Computed values

[GGA-PBEsol] Ag₄Al₃ (Immm): N(E) within ~0.4 eV of E_F = 0.274 states/eV per atom
[GGA-PBEsol] Pd₉GaSn₂ (I4mm), neutral Ga_Sn (site 2 of 2), supercell of 24 atoms: N(E) within ~0.4 eV of E_F = 0.386 states/eV per atom
[r²SCAN] ZrScAl₆ (Fm3̄m): N(E) within ~0.4 eV of E_F = 0.319 states/eV per atom, energy of mixing ΔE_mix (reference states: ScAl₃ and ZrAl₃, both in space group Pm3̄m) = -7.514 meV/atom
[SOGGA] LaYGa₂ (P4/mmm): N(E) within ~0.4 eV of E_F = 0.541 states/eV per atom
[GGA-PBEsol] Ru₂Al₃ (I4/mmm), Bi_Ru, 1 out of 10 (remark: doubtful: the average over energy may be far from the value at the Fermi level itself, and can even change the other way): N(E) within ~0.4 eV of E_F = 0.305 states/eV per atom
[r²SCAN] Pt₂Al (Pnma): N(E) within ~0.4 eV of E_F = 0.346 states/eV per atom, Hill shear modulus = 66.92 GPa, Young's modulus E in the Hill approximation = 182.6 GPa, Voigt-Reuss-Hill Poisson ratio ν_VRH = 0.364, polycrystalline longitudinal sound velocity = 4.451 km s⁻¹, polycrystalline shear wave velocity = 2.057 km s⁻¹
[r2SCAN+rVV10] φ-Mn₃Al₁₀, Re_Mn, 1 out of 6: N(E) within ~0.4 eV of E_F = 0.386 states/eV per atom, spin polarisation of the electronic states near the Fermi level = -11.17 %, total spin moment per cell = 9.485 μ_B, largest atomic spin magnetic moment = 2.236 μ_B
[TM] NiAg₂Cu₅ (Pmmm), neutral V_Ni, supercell of 32 atoms: N(E) within ~0.4 eV of E_F = 0.417 states/eV per atom
[HSE] Ba₂SrPd₉ (C2/m), neutral V_Ba, supercell of 36 atoms (remark: doubtful: the average over energy may be far from the value at the Fermi level itself, and can even change the other way): N(E) within ~0.4 eV of E_F = 0.605 states/eV per atom
[GGA-PBEsol] Nb₅Ga₂Sb (I4/mcm), neutral Cᵢ, supercell of 32 atoms: N(E) within ~0.4 eV of E_F = 0.397 states/eV per atom
[optB86b-vdW] Hf₅Si₃ (P6₃/mcm), Sb_Si, 1 out of 12: N(E) within ~0.4 eV of E_F = 0.523 states/eV per atom
[HISS] MnAu5Cu (P4/mmm), neutral Cu-on-Au antisite (11-fold site), 28-atom cell: N(E) within ~0.4 eV of E_F = 0.188 states/eV per atom, spin polarisation of the electronic states near the Fermi level = -2.74 %, total spin moment per cell = 19.42 μ_B, largest atomic spin magnetic moment = 4.642 μ_B
[HSE] CoGaSn (F4̄3m), Al_Ga, 1 out of 8: N(E) within ~0.4 eV of E_F = 0.483 states/eV per atom
[SCAN+rVV10] Pd₅CdP (P4/mmm), neutral Nᵢ, supercell of 28 atoms: N(E) within ~0.4 eV of E_F = 0.318 states/eV per atom
[MGGAC] La₈SiSb₅ (I4̄), neutral Nᵢ, supercell of 28 atoms: N(E) within ~0.4 eV of E_F = 0.770 states/eV per atom
[OFR2] HfSnS₂Te₂ (P3̄m1), I_S, 1 out of 8: N(E) within ~0.4 eV of E_F = 0.301 states/eV per atom
[GGA-PBEsol] LaPbO (P4/nmm) (remark: doubtful): N(E) within ~0.4 eV of E_F = 0.275 states/eV per atom
[r2SCAN+SOC] W3ReSe7Te (Pm): N(E) within ~0.4 eV of E_F = 0.211 states/eV per atom
[HSE] MgScHfFe (P4mm): N(E) within ~0.4 eV of E_F = 0.551 states/eV per atom
[GGA-PBEsol] ordered Zr₀.₄Ti₀.₆C (R3̄m), neutral Ti_Zr, supercell of 40 atoms: N(E) within ~0.4 eV of E_F = 0.169 states/eV per atom
[r2SCAN+D3(BJ)-ATM+SOC] LaRhPF (P4/nmm), neutral P_Rh, supercell of 32 atoms: N(E) within ~0.4 eV of E_F = 0.385 states/eV per atom
[optB88-vdW] Sc₃Te₂S₂ (P1̄), P_S, 1 out of 10: N(E) within ~0.4 eV of E_F = 0.303 states/eV per atom
[MS1] V₅RuSi₂ (P4̄m2), Ge_Si, 1 out of 8: N(E) within ~0.4 eV of E_F = 0.560 states/eV per atom
[SCAN+rVV10] Ag₆InAu (P4/mmm): N(E) within ~0.4 eV of E_F = 0.278 states/eV per atom